Simulation summary

We ran WC on BiCuS2 (R-3m) and found that its enthalpy of formation is -0.20 eV per atom. As measured, BiCuS2 (Pnma) has a formation enthalpy of -138.2 kJ/mol (298 K, EMF).

We ran r²SCAN+D4 on Cs2Ag2ThS4 (C2/m) (remark: doubtful: it includes the strain energy of another functional's geometry) and found that its enthalpy of formation is -1.44 eV per atom.

When In2Al2PSb3 (P3m1) is calculated with DFT-PBEsol, the enthalpy of formation is -0.09 eV per atom.

We ran r²SCAN+SOC on Au2In (Cmc21) and found that its enthalpy of formation is -0.19 eV per atom.

We ran hybrid DFT (HSE06) on InGa3Al2N6 (Cm) and found that its enthalpy of formation is -0.71 eV per atom.

When Y3PTe2 (P-3m1) is calculated with PBEsol+SOC (remark: doubtful: it includes the strain energy of another functional's geometry), the enthalpy of formation is -1.52 eV per atom.

We ran r²SCAN+D3(BJ) on ordered In0.25Al0.75P0.75As0.25 (P3m1) and found that its enthalpy of formation is -0.58 eV per atom.

We ran DFT (LDA) on Cu2LaMg (P6_3/mmc) and found that its enthalpy of formation is -0.14 eV per atom.

We ran MS2 on MoP (P63/mmc) and found that its enthalpy of formation is -0.54 eV per atom.

When SnCd3SSe3 (R3m) is calculated with DFT-PBEsol, the enthalpy of formation is -0.49 eV per atom.

When Al2MgGeO6 (R3) is calculated with DFT-PBEsol, the enthalpy of formation is -2.64 eV per atom.

When AgAl2O3I (Cm) is calculated with optB88-vdW, the enthalpy of formation is -2.11 eV per atom.